Simulation summary

We ran r²SCAN on Ti₁₂TaSn₃ (space group #47) and found that its 5p orbital population per Sn atom (occupied states) is 3.4 and its occupied Sn 5p band centre relative to E_F is -3.01 eV. We ran r²SCAN on YMg₂PaS₆ (space group #146) and found that its hole effective mass in the ab plane is 2.9 m₀ and its effective hole mass along the crystallographic c axis is 2.7 m₀.